Computed values

| Formula | Symmetry | Method | Remark | Mixing energy relative to RuPdO4 and RuPtO4 in the Cmmm structure [meV atom⁻¹] |
|---|---|---|---|---|
| PtPdRu2O8 | Immm | HSE06 | doubtful: the cell and its end members may not have kept one structure | 42.48 |